{"formula": "Cu3ZnGa", "sg": "Cmcm", "xc": "DFT (r2SCAN)", "small-sphere absorption in water over the 400–700 nm range [μm²/μm³]": 22, "small-sphere absorption in water over the 700–1350 nm range [μm²/μm³]": 1.9}
{"formula": "SrCaNiGa", "sg": "R3m", "xc": "r2SCAN+rVV10", "small-sphere absorption in water over the 400–700 nm range [μm²/μm³]": 41, "small-sphere absorption in water over the 700–1350 nm range [μm²/μm³]": 8.8}
{"formula": "Ga₂IrZr₂", "sg": "P4/mnc, tetragonal", "xc": "DFT (r2SCAN)", "small-sphere absorption in water over the 400–700 nm range [μm²/μm³]": 11, "small-sphere absorption in water over the 700–1350 nm range [μm²/μm³]": 3.4}
{"formula": "GaZn₂AuSr", "sg": "Imm2, orthorhombic", "xc": "DFT (r2SCAN)", "small-sphere absorption in water over the 400–700 nm range [μm²/μm³]": 24, "small-sphere absorption in water over the 700–1350 nm range [μm²/μm³]": 4.2}
{"formula": "SnPt₄Ca₂Ge₃", "sg": "P-4m2, tetragonal", "xc": "DFT (r2SCAN)", "small-sphere absorption in water over the 400–700 nm range [μm²/μm³]": 30, "small-sphere absorption in water over the 700–1350 nm range [μm²/μm³]": 4.9}
{"formula": "Au₂ScRbSb₂", "sg": "P-3m1, trigonal", "xc": "r2SCAN+rVV10", "small-sphere absorption in water over the 400–700 nm range [μm²/μm³]": 15, "small-sphere absorption in water over the 700–1350 nm range [μm²/μm³]": 4.0}
{"formula": "ZnPtNiMn", "sg": "I-4m2, tetragonal", "xc": "DFT (r2SCAN)", "small-sphere absorption in water over the 400–700 nm range [μm²/μm³]": 13, "small-sphere absorption in water over the 700–1350 nm range [μm²/μm³]": 3.0}
{"formula": "RhCd₆O₈", "sg": "Fm-3m, cubic", "xc": "DFT (r2SCAN)", "small-sphere absorption in water over the 400–700 nm range [μm²/μm³]": 4.8, "small-sphere absorption in water over the 700–1350 nm range [μm²/μm³]": 2.1}